## Sc6SiAs2Te3 [No. 12]
r²SCAN results
minimum Sc–Si interatomic distance: 2.67 Å
minimum Sc–As interatomic distance: 2.71 Å
minimum Sc–Te interatomic distance: 2.97 Å

## ScCuAl4 [No. 63]
r²SCAN results
minimum Cu–Al interatomic distance: 2.38 Å
smallest aluminum–aluminum separation d_min: 2.61 Å
minimum Sc–Al interatomic distance: 2.85 Å